{"compound": "Cs2Ir2P2Cl", "space_group": "I4/mmm, tetragonal", "system": "face: (0 0 1)", "method": "r2SCAN+rVV10", "surface energy of the lowest termination of (001) [J/m²]": 0.43}